DFT results

crystal & symmetry & method & volume [Å³/atom] \\
\hline
O6SbScSr2 & #87 & MACE-MPA-0 (machine-learned potential) & 13.4 \\